Simulation summary

Formula; Symmetry; Theory; Remark; Bulk over shear modulus; Longitudinal sound speed [km/s]; Transverse sound speed [km/s]; Mean sound speed [km/s]; Debye temperature [K]; Minimum lattice thermal conductivity [W/(m K)]
RbVO2(SeO4)·3H2O; P21; DFT-r2SCAN; -; 1.84; 4.28; 2.40; 2.67; 353; 0.99
LiYbW2O8; P2/c; DFT-r2SCAN; -; 2.26; 4.52; 2.39; 2.67; 347; 0.99
KCu2H3P2O8F2; C2/m; DFT-r2SCAN; -; 1.85; 4.95; 2.77; 3.09; 413; 1.2
CsFe4HC13O13; Cc; r2SCAN+rVV10; -; 2.58; 2.68; 1.35; 1.52; 183; 0.49
VCrP2; Pmc21; DFT-r2SCAN; metallic, and in good metals electrons carry most of the heat; 1.03; 7.01; 4.56; 5.00; 615; 1.5
V5MnRu4; P4/mmm; DFT-r2SCAN; metallic, and in good metals electrons carry most of the heat; 1.92; 6.11; 3.39; 3.78; 474; 1.3
VPt4; I4/m; DFT-r2SCAN; metallic, and in good metals electrons carry most of the heat; 2.53; 4.50; 2.29; 2.57; 311; 0.84
Ti5C4O; C2/m; DFT-r2SCAN; metallic, and in good metals electrons carry most of the heat; 1.33; 10.1; 6.19; 6.83; 942; 2.7
Y2NiRuGa4; Amm2; DFT-r2SCAN; metallic, and in good metals electrons carry most of the heat; 2.71; 4.52; 2.25; 2.52; 288; 0.74
LaTe2S; Cmcm; r2SCAN+rVV10; metallic, and in good metals electrons carry most of the heat; 1.76; 3.71; 2.11; 2.35; 228; 0.47
MoMn2P12; C2/c; DFT-r2SCAN; -; 1.14; 8.57; 5.45; 5.99; 732; 1.8
Nb8Co; I4/mmm; DFT-r2SCAN; metallic, and in good metals electrons carry most of the heat; 3.73; 5.29; 2.35; 2.65; 306; 0.83